Formula & Space group & System & Theory & Work function φ [eV] & measured \\
\hline
(112)-oriented CuSiTa surface & Pnma & - & DFT (r2SCAN) & 4.72 & - \\
(10$\bar{1}$4)-oriented C$_{2}$TiV surface & R$\bar{3}$m & - & DFT (PBEsol) & 4.17 & - \\
(001)-oriented CoGeNiSbZr$_{2}$ surface & P2$_{1}$/m & - & DFT (r2SCAN) & 4.43 & - \\
(310)-oriented Nb$_{4}$ScTe$_{4}$ surface & I4/m & - & r2SCAN+rVV10 & 4.09 & - \\
(101)-oriented CaCuNiO$_{4}$ surface & Pnma & - & DFT (r2SCAN) & 6.00 & - \\
(001)-oriented B$_{2}$C$_{2}$Pr surface & P4/mbm & - & DFT (r2SCAN) & 2.58 & - \\
(152)-oriented CsCuNdTe$_{3}$ surface & Cmcm & - & r2SCAN+rVV10 & 4.17 & - \\
(001)-oriented As$_{2}$BeSi$_{2}$Zr$_{2}$ surface & P$\bar{4}$m2 & - & DFT (PBEsol) & 4.09 & - \\
(001)-oriented Ge$_{4}$Ni$_{3}$ surface & C2/m & no spin & DFT (r2SCAN) & 4.53 & - \\
(100)-oriented B$_{2}$Ta$_{3}$ surface & P4/mbm & - & DFT (r2SCAN) & 4.15 & - \\
(100)-oriented B$_{4}$LaW surface & Pbam & - & DFT (r2SCAN) & 3.61 & - \\
(100)-oriented Ni$_{2}$Si surface & Pnma & no spin & DFT (r2SCAN) & 4.83 & Ni2Si (Pnma): work function = 4.9 eV \\
W5B2C4 & P63/mmc & (11-20) surface & DFT (r2SCAN) & 4.62 & - \\
(010)-oriented Te$_{5}$W surface & Cmcm & - & r2SCAN+rVV10 & 4.39 & - \\
(0001)-oriented C$_{8}$Ti surface & P6/mmm & - & DFT (r2SCAN) & 3.46 & - \\
Cu4AlS5 & I-4 & (120) surface & DFT (r2SCAN) & 5.92 & - \\
(110)-oriented Dy$_{2}$Ni$_{2}$PbSb surface & P$\bar{4}$m2 & no spin & DFT (r2SCAN) & 3.88 & - \\
(011)-oriented PPb surface & Pmma & - & DFT (r2SCAN) & 4.21 & - \\
(0001)-oriented InNb$_{8}$Sb surface & R$\bar{3}$m & - & DFT (r2SCAN) & 4.19 & - \\
NbZn2Ga & Cmcm & (010) surface & DFT (r2SCAN) & 4.50 & - \\
(111)-oriented AlGa$_{2}$Ru surface & P4$_{2}$/mnm & - & DFT (r2SCAN) & 4.36 & - \\
CoAg3 & P4/nmm & (001) surface & DFT (r2SCAN) & 4.22 & - \\
(10$\bar{1}$1)-oriented HgPd$_{2}$ surface & P$\bar{3}$m1 & - & r2SCAN+rVV10 & 4.56 & - \\
(210)-oriented CLu$_{2}$N surface & P4/mmm & - & DFT (r2SCAN) & 2.82 & - \\
(111)-oriented Li$_{2}$SbSi surface & P4/mmm & - & DFT (r2SCAN) & 3.95 & - \\
Ta2V3Si & P63/mmc & (21-30) surface & DFT (r2SCAN) & 3.94 & - \\
(100)-oriented LaO$_{4}$Sr$_{3}$ surface & I4/mmm & - & DFT (r2SCAN) & 2.96 & - \\
(101)-oriented B$_{4}$HfSc surface & Immm & - & DFT (PBEsol) & 3.54 & - \\
(101)-oriented AgIr$_{3}$O$_{8}$ surface & Immm & - & DFT (r2SCAN) & 4.76 & - \\
(421)-oriented Co$_{2}$Fe$_{6}$Mn surface & C2/m & - & DFT (r2SCAN) & 3.77 & - \\
LaCu4P3 & P4/nmm & (102) surface & DFT (r2SCAN) & 4.07 & - \\
(210)-oriented O$_{6}$Sr$_{2}$TaTi surface & Fm$\bar{3}$m & - & DFT (r2SCAN) & 2.12 & - \\